Computed values

Ga2Al3As3Sb2 (space group Cm) by DFT (PBE) -> calculated smallest valence-to-conduction band gap at the same k-point 0.329 eV
gallium monoselenide (GaSe), 2D sheet, under +2% of biaxial strain in its plane by DFT (PBEsol) -> ionisation energy 5.78 eV
ZrHfTiGeO8 (space group Pm) by MACE-MPA-0 (machine-learned potential) -> maximum phonon frequency at Γ (simulation cell) 946.3 cm⁻¹, ΔH_mix relative to ZrTi2GeO8 (Pm) and ZrHf2GeO8 (Pm) 1.840 meV/atom
InGaSe2, neutral V_Ga in a sheet, 48-atom cell by PBE+D3(BJ) (remark: doubtful: the moment doesn't fit the electron count, so bands are partly filled on this k-mesh) -> total spin magnetic moment of the cell 0.773 μB, largest atomic spin magnetic moment 0.062 μB
Al5BN6 (space group R3), Ge_B, 1 in 4 by r2SCAN meta-GGA -> total spin magnetic moment of the cell 0.999 μB, largest atomic spin magnetic moment 0.245 μB
InTe (space group P63/mmc), sheet, 1 layer by PW91 -> conduction band minimum below the vacuum level 3.90 eV
β′-AuZn (110), 13.5 Å film by DFT (PBE) -> mean nearest-neighbour (NN) spacing 2.748 Å, slab thickness between the outermost nuclei 11.45 Å, separation of the closest pair of atoms 2.723 Å
Zn5S2Se2Te (100) (space group I-4m2), 4.0 Å film by AM05 -> surface energy per unit area 0.35 J/m²